Computed values

PBE+U predicts that Fe2As2O7 [C2/m] has a mean atomic volume of 12.8 Å3/atom.

GFN1-xTB (tight binding) gives Pb5Mg2Se2Te5 [R3m] (+0.5% biaxial strain in the (0001) plane) a mean atomic volume of 26.5 Å3/atom.

PET-OMat-S (machine-learned potential) gives TaMoNiAl [F-43m] a mean atomic volume of 14.9 Å3/atom.

DFT-PBEsol gives HfZrSnSe6 [P3m1] (at 1 GPa) a mean atomic volume of 23.9 Å3/atom.

DFT-PBEsol predicts that InGa3SbAs3 [P1] has a mean atomic volume of 25.4 Å3/atom.

DFT-PBEsol gives PbZnS2 [I-42d] a mean atomic volume of 22.5 Å3/atom.

SevenNet-l3i5 (machine-learned potential) gives Ag2CdSiSe3Te [Cm] (under 0.5 GPa pressure) a mean atomic volume of 27.6 Å3/atom.

DFT-r2SCAN gives Mn7Pd9 [I4/mmm] (under 6 GPa pressure) (remark: not the ground state) a mean atomic volume of 14.5 Å3/atom.

MACE-MPA-0 (machine-learned potential) gives TaW3Ir2 [Cmmm] a mean atomic volume of 15.8 Å3/atom.

DFT-PBEsol predicts that Ta6VRu [I4/mmm] has a mean atomic volume of 16.4 Å3/atom.

DFT-HSE06 predicts that EuCo4P3 [P4/mmm] (biaxially strained by -2% in the (001) plane) has a mean atomic volume of 13.3 Å3/atom.

HISS+SOC predicts that Nb6NiAu [Pm-3] has a mean atomic volume of 16.8 Å3/atom.